DFT results

We ran SevenNet-0 (machine-learned potential) on GaIrGe2(110) surface in Cmcm, No. 63 (10.7 Å film) and found that its surface energy is 0.9 J/m².
When Ta3Si(100) surface in I-4, No. 82 (10.2 Å film) is calculated with optB88-vdW (remark: doubtful: it includes the strain energy of another functional's geometry), the surface energy is 2.9 J/m².